{"compound": "ZnAgRhH₆ (zinc silver rhodium hydride)", "space_group": "F4̄3m, #216", "method": "DFT-HSE06", "calculated smallest valence-to-conduction band gap at the same k-point [eV]": 3.280}
{"compound": "LaTlOSe₂", "space_group": "Aem2, #39", "system": "on the lattice of LaInOSe2", "method": "DFT-HSE06", "calculated smallest valence-to-conduction band gap at the same k-point [eV]": 1.505}